Calculated properties

N vacancy near the interface of Al0.5Ga0.5N strained in-plane to the GaN(0001) lattice, interface 1: Ga-polar GaN(0001) in contact with Al0.5Ga0.5N, site 6.0 Å into Al0.5Ga0.5N with 2 Al and 2 Ga neighbours by r2SCAN (remark: one site in one model; the same calculation in HSE06 missed its lab check) => +3/+1 CTL relative to the GaN VBM 0.14 eV
titanium carbide [Fm-3m], O_i diffusion, in its equilibrium configuration O kicks out a host C atom and occupies its site by r2SCAN+rVV10 on rescaled r2SCAN geometries (remark: not checked against measurements; a lower path may have been missed) => 3D migration energy barrier Em without zero-point correction 4.28 eV, ZPE-corrected 3D migration barrier (ZPE from r2SCAN) 4.27 eV
Si2N2O [Cmc21], Al on Si's site next to interstitial H, in its lowest form at each charge by HSEsol (remark: not checked against measurements) => relaxation volume in charge state 0 4.0 Å3, slope of the defect formation energy versus biaxial strain in the (001) plane (tensile positive) for charge state 0 -61 meV/%, strain coefficient of the formation energy for uniaxial stress along [100], tension positive, charge state q = 0 -30 meV/%
the reaction Ir(CH2CHCHCH2)(Cp)* → Ir(Cp)* + CH2CHCHCH2* on Ir(111) precovered with 7.4 O per nm², 1.61 nm² cell by r2SCAN+rVV10//rev-vdW-DF2 (remark: the same calculation in rev-vdW-DF2 missed its lab check on clean surfaces' barriers; DFT didn't follow the whole path) => forward activation barrier from the adsorbed reactant 1.04 eV, transition-state level on the energy profile, with the gas-phase reactant as zero -0.44 eV
InGaZnO4 (R3m) containing 1.4×10²¹ cm⁻³ of P_In defects (11.1% of In sites), ordered uncharged dopants of point symmetry m, crystal with separate gallium and zinc layers, r2SCAN-optimized lattice of the undoped material, spin-orbit effects ignored by HSE06 on r2SCAN geometries (remark: not checked against measurements; another form is close in energy, and other methods may prefer it) => calculated occupied–unoccupied gap of the doped cell on the sampled k-grid 1.733 eV
gaseous SiMe2(CF3), name: dimethyl(trifluoromethyl)silicon by binary-encounter-Bethe (BEB) theory on G0W0 levels//ωB97X-D3(BJ) (remark: this method missed its lab check) => maximum total EI cross section 14.1 Å²
α-Al2O3 [R-3c], Ge on Al's site next to Zr on Al's site, charge -1, spin 1/2, about C3 symmetry by DD-PBE0 on HSE06 geometries => combined contribution of all aluminum atoms to the net spin magnetisation 0.01 electrons, combined contribution of all germanium atoms to the net spin magnetisation 0.41 electrons, combined contribution of all oxygen atoms to the net spin magnetisation 0.38 electrons, combined contribution of all zirconium atoms to the net spin magnetisation 0.19 electrons
hexagonal lanthanum oxide [P-3m1], Ge-for-La substitution next to a Hf-for-La substitution (GeLa–HfLa), charge +2, atom: O with 1 Ge at 1.81 Å, 1 Hf at 2.17 Å and 2 La at 2.56 to 2.57 Å, 1.8 Å from the defect by r2SCAN => ground-state Bader charge of O -1.38 e, shift in the QTAIM atomic charge of O from its value in the defect-free crystal -0.01 e